Computed values

Compound	Symmetry	System	Theory	Remark	Formation energy from the elements [eV atom⁻¹]
F6Pb2Zn	I4/mmm	-	LDA	-	-2.49
BaSrLa2N2O2	R3m	R3m order with 30% unlike pairs	GGA-PBEsol	-	-2.00
CdHgTiSe4	I-4	-	TM	-	-0.55
Al5As5InP	Pmm2	-	r2SCAN+rVV10	doubtful: it includes the strain energy of another functional's geometry	-0.57
SSnSr3	Pm-3m	-	r²SCAN	-	-1.27
Al2Te5	Cmc21	-	LDA	doubtful: it includes the strain energy of another functional's geometry	-0.28
Ca2PdPt5Al4	Cmmm	-	vdW-DF-cx	-	-0.98
Hg3S2Se	P-4m2	-	WC	doubtful: it includes the strain energy of another functional's geometry	-0.18
MnPd5	Cmmm	-	GGA-PBEsol	-	-0.14
In2O2Te	I4/mmm	-	r²SCAN	-	-1.07
AgAu2CoIn2	P3m1	-	MACE-MPA-0 (machine-learned potential)	-	0.06
Bi6S2Te7	C2/m	-	LDA	doubtful: it relaxed to a cell whose proportions differ from the given one's by over 8%	-0.26
TiRhCoTl	F-43m	-	SevenNet-0 (machine-learned potential)	-	-0.21
Hg2PbSSe2	Cmc21	-	HSE06	doubtful: it includes the strain energy of another functional's geometry	-0.30
Cu2BiScSe4	Amm2	-	vdW-DF-cx	-	-0.52
HfPt2SSe5	Cm	-	LDA	doubtful: it includes the strain energy of another functional's geometry	-0.68
AuLa	Pnma	-	GGA-PBEsol	-	-0.80
LaNiAl	C2/m	-	HSE06	-	-0.58
Cu3Mg2Ni	R-3m	-	r²SCAN	-	-0.14
Ge3Se2Sn2Te3	Imm2	-	PET-OMAD-S (machine-learned potential)	-	-0.21
CdK2Sn	Cmcm	-	SevenNet-0 (machine-learned potential)	-	-0.25
PtCu6Pb	P-6m2	-	GGA-PBEsol	-	0.05
AlKO6PbSn	R3	-	GGA-PBEsol	-	-1.71
Al6CrMn8V	I4/mmm	-	GGA-PBEsol	doubtful	-0.23